First-principles data

Compound & Symmetry & System & Method & Remark & d(Ti–O) of the most stretched bond at tensile strain ε = 37.5% [Å] & d(Ti–O) of the most stretched bond at tensile strain ε = 40% [Å] & d(Ti–O) of the most stretched bond at tensile strain ε = 42.5% [Å] & d(Ti–O) of the most stretched bond at tensile strain ε = 45% [Å] & d(Ti–O) of the most stretched bond at tensile strain ε = 47.5% [Å] & d(Ti–O) of the most stretched bond at tensile strain ε = 50% [Å] \\
\hline
titania (TiO2) & I41/amd, no. 141 & anatase, pulled along [110] with all other stresses relaxed to zero & r2SCAN meta-GGA & past the first instability in r2SCAN & 2.232 & 2.260 & 2.288 & 2.316 & 2.345 & 2.374 \\